DFT results

Calculations on Ni2PdTi6W3 (space group #71) with optPBE-vdW yield a theoretical band gap of 0.00 eV. With DFT (PBEsol), we obtain for Ti2In (space group Cmcm) (-0.75% biaxial strain in the (001) plane) a lowest optical phonon at the zone centre (negative if imaginary) of 26.61 cm⁻¹.